DFT results

When LuO7ScSi2 (space group C2) is calculated with DFT (PBE), the cell length a is 6.663 Å, the b-axis lattice constant is 8.715 Å and the lattice parameter c is 4.740 Å.

We ran DFT (PBEsol) on a tellurium-for-sulfur substitution (Te_S) (site 2 of 3) in S5SeTi6 (space group P-6m2) (5% Te) and found that its cell length a is 3.259 Å, its lattice parameter c is 19.47 Å, its average bond length at the dopant site (6 nearest neighbors) is 2.651 Å and its relative change in mean atomic volume is 1.998 %.